First-principles data

HSE06 + SOC predicts that holes in the valence band of ordered GeTe0.5Se0.5 (R3m) has a peak relaxation-time-normalized power factor at 300 K of 5.5 ×10¹⁰ W/(m K² s), a peak relaxation-time-normalized power factor at 600 K of 13 ×10¹⁰ W/(m K² s) and a peak relaxation-time-normalized power factor at 900 K of 24 ×10¹⁰ W/(m K² s). r²SCAN + SOC gives electron carriers in alpha-Ga4GeO8 a Seebeck coefficient at 300 K and a carrier concentration of 1e+18 cm⁻³ of -333 uV/K, a Seebeck coefficient at 300 K and a carrier concentration of 1e+19 cm⁻³ of -151 uV/K and a Seebeck coefficient at 300 K and a carrier concentration of 1e+20 cm⁻³ of -41 uV/K. r2SCAN gives CuGe2P3 (Cc) (T = 600 K) a median mean free path of heat-carrying phonons of 130 nm, a median group velocity of heat-carrying phonons of 3.1 km/s and a κ-weighted median phonon relaxation time of 38 ps. r²SCAN+U gives MnO(SeO4) (C2/c) an average on-site IFC (Mn) of 415 N/m, an average on-site IFC (Se) of 828 N/m and an average on-site IFC (O) of 259 N/m.